First-principles data

Task: estimate the DFT-PBEsol result for Cs2HgBr (Cmcm).
Answer: enthalpy of formation -1.0 eV per atom

Task: estimate the r2SCAN+SOC result for tetragonal Au2KP2 (I4/mmm).
Answer: enthalpy of formation -0.2 eV per atom

Q: What does DFT-r2SCAN give for cubic AlTaTiW (F-43m)?
A: The enthalpy of formation is -0.2 eV per atom.

Q: What does r2SCAN+D3(BJ) give for triclinic BrCl3CsOTa (P1)?
A: The enthalpy of formation is -2.1 eV per atom.

Q: What does MACE-MPA-0+D3(BJ) (machine-learned potential) give for monoclinic AuCl2IKRb3 (Pm)?
A: The enthalpy of formation is -1.6 eV per atom.

Q: What does RPA@r2SCAN give for Ti6C (P-31m)?
A: The enthalpy of formation is -0.2 eV per atom.

Q: What does DFT (LDA) give for orthorhombic AlCuSTe (I212121)?
A: The enthalpy of formation is -0.6 eV per atom.

Q: What does DFT-r2SCAN give for triclinic AgCuMo8 (P-1)?
A: The enthalpy of formation is 0.3 eV per atom.

Q: What does MS-PBEl give for tetragonal Ag3Al (I4/mmm)?
A: The enthalpy of formation is -0.1 eV per atom.

Q: What does DFT-HSE06 give for tetragonal BiCu2LaO2Te2 (P4mm)?
A: The enthalpy of formation is -1.3 eV per atom.

Q: What does DFT-HSE06 give for trigonal BiIn4NP2 (P3m1)?
A: The enthalpy of formation is 0.1 eV per atom.

Task: estimate the PBEsol+SOC result for trigonal Al3As6BiGa2 (P3m1).
Answer: enthalpy of formation -0.2 eV per atom

Q: What does DFT-r2SCAN give for tetragonal K2Na2STe (P4mm)?
A: The enthalpy of formation is -1.2 eV per atom.

Task: estimate the DFT (LDA) result for orthorhombic GaIr2Y2 (Immm) (remark: doubtful: it includes the strain energy of another functional's geometry).
Answer: enthalpy of formation -0.9 eV per atom

Task: estimate the revTPSS result for VTa3Nb2C6 (P3m1).
Answer: enthalpy of formation -0.6 eV per atom

Q: What does DFT-PBEsol give for rhombohedral Ga3ZnZr2 (R-3m)?
A: The enthalpy of formation is -0.6 eV per atom.